DFT (LDA) run on CrRuBr6 [C2/m, #12] finished: near-Fermi-level density of states (DOS, window half-width ≈ 0.2 eV) = 0.782 states/eV per atom, spin polarization near EF = -19.21 %, max. atomic spin moment ms = 3.300 μB
DFT (LDA) run on PtAg [R-3m, #166], (0001) plane strained biaxially by +0.5% finished: near-Fermi-level density of states (DOS, window half-width ≈ 0.2 eV) = 0.750 states/eV per atom, mean carrier speed at the Fermi energy = 4.874 10⁵ m/s